PbMoF$_6$ (space group R$\bar{3}$)
functional: SevenNet-0 (machine-learned potential)
bulk modulus K: 8 GPa

CoSnCl$_6$ (space group R$\bar{3}$)
functional: PBEsol
bulk modulus K: 30 GPa

LiZn$_2$AlS$_4$ (space group I$\bar{4}$2m)
functional: PBEsol
bulk modulus K: 63 GPa

In7P3As4 (space group R3m)
functional: PBEsol
bulk modulus K: 60 GPa

Hg$_5$ZnSe$_2$Te$_4$ (space group P3m1)
functional: PET-OMAD-S (machine-learned potential)
bulk modulus K: 44 GPa

antifluorite dipotassium sulfide
functional: PBEsol
bulk modulus K: 21 GPa

NbWO4 (space group Cmmm)
functional: PBEsol
bulk modulus K: 279 GPa

CdLa2VO6 (space group R-3)
functional: PBEsol
bulk modulus K: 141 GPa

ScPdSi (space group Pnma)
functional: PET-OMAD-S (machine-learned potential)
bulk modulus K: 130 GPa

TaRu$_2$Si (space group P4/mmm)
functional: PBEsol
bulk modulus K: 280 GPa

SnPbCdO₂Cl₂ (space group Cm)
functional: rVV10
bulk modulus K: 36 GPa

La$_3$As$_2$S (space group P$\bar{3}$m1)
functional: HSE06
bulk modulus K: 74 GPa

InGa$_2$NSb$_2$ (space group Cm)
functional: PET-MAD-S 1.6 (machine-learned potential)
bulk modulus K: 62 GPa

Nb$_2$Ru$_6$B (space group Fm$\bar{3}$m)
functional: SevenNet-0 (machine-learned potential)
bulk modulus K: 236 GPa

ordered Cs$_{0.75}$K$_{0.25}$I (space group Cmmm)
functional: PBEsol
bulk modulus K: 10 GPa

BaSr$_2$Zn (space group P4mm)
functional: PBEsol
bulk modulus K: 16 GPa